First-principles data

Ni<sub>2</sub>AsSe<sub>3</sub> (P-3m1) / r²SCAN+rVV10 / unscreened free-electron (Drude) plasma energy 4.51 eV / lowest of the three principal unscreened plasma energies 3.53 eV / lowest plasmon frequency 20.96 eV / LSPR quality factor −ε′/ε″ (λ = 633 nm) 0.30 / solar energy absorption of an opaque layer 34 % / visible light transmission (VLT) through a 10 nm film 21 %
MoCrRh<sub>2</sub> (I4/mmm) / r2SCAN meta-GGA / ω<sub>p</sub> 5.01 eV / Fermi velocity v<sub>F</sub> (rms) 3.87 ×10⁵ m/s / electrical resistivity times electron MFP 8.93 ×10⁻¹⁶ Ω m² / smallest principal plasma frequency 4.39 eV / plasma frequency along the direction where it is highest 5.30 eV / electrical resistivity times electron mean free path (ρ·λ) for transport along the best axis 8.02 ×10⁻¹⁶ Ω m²
BaAu<sub>2</sub>Zn<sub>2</sub> (I4/mmm) / r2SCAN meta-GGA / cell volume per atom 22.9 Å3/atom
Pd<sub>2</sub>Pt<sub>2</sub>P (Ccc2) / r2SCAN meta-GGA / mean Bader basin volume V<sub>Bader</sub> of Pd 14.7 Å³ / mean Bader basin volume V<sub>Bader</sub> of Pt 16.8 Å³ / mean Bader basin volume V<sub>Bader</sub> of P 11.0 Å³